DFT results

Task: estimate the SevenNet-l3i5 (machine-learned potential) result for Zr₂V₂GeSi (P4mm, tetragonal).
Answer: C44 55.54 GPa

Q: What does MACE-MPA-0 (machine-learned potential) give for Sr₂RhO₂S₂ (I4/mmm, tetragonal)?
A: The C44 is 15.49 GPa.

Task: estimate the PET-OMat-S (machine-learned potential) result for Ru₄PtNi₃ (P4/mmm, tetragonal).
Answer: C44 167.9 GPa, νH 0.302, longitudinal wave speed cL in a polycrystal 5.666 km s⁻¹, transverse sound velocity vt of the polycrystalline aggregate 3.016 km s⁻¹ and θD^el 427.3 K

Experimentally, ZrN (Fm-3m) has a C44 of 138 GPa (rock salt), a Poisson's ratio of 0.25 and a Debye temperature of 515 K (calorimetric).
Q: What does DFT-LDA give for rock-salt ZrN (Fm-3m)?
A: The C44 is 129.7 GPa, the νH is 0.250, the longitudinal wave speed cL in a polycrystal is 8.211 km s⁻¹, the transverse sound velocity vt of the polycrystalline aggregate is 4.740 km s⁻¹ and the θD^el is 694.5 K.

Q: What does PET-MAD-S 1.6 (machine-learned potential) give for Al5C3P (P63mc)?
A: The C44 is 66.59 GPa.

Task: estimate the MACE-MPA-0 (machine-learned potential) result for LaMn2Co3 (P6/mmm).
Answer: C44 45.23 GPa, νH 0.321, longitudinal wave speed cL in a polycrystal 4.683 km s⁻¹, transverse sound velocity vt of the polycrystalline aggregate 2.406 km s⁻¹ and θD^el 323.5 K

Task: estimate the MACE-MPA-0 (machine-learned potential) result for MnPdPtNi9 (P4mm).
Answer: C44 121.6 GPa, νH 0.298, longitudinal wave speed cL in a polycrystal 5.547 km s⁻¹, transverse sound velocity vt of the polycrystalline aggregate 2.976 km s⁻¹ and θD^el 432.9 K

Task: estimate the PET-OMat-S (machine-learned potential) result for Cs₂BaHfS₄ (P3̄m1, trigonal).
Answer: C44 11.67 GPa